DFT results

Within optB88-vdW, the (001) surface of GaAl2PAs2 (space group Immm) (22.7 Å film) is found to have an average DOS within approximately ±0.2 eV of the Fermi level of 0.393 states/eV per atom.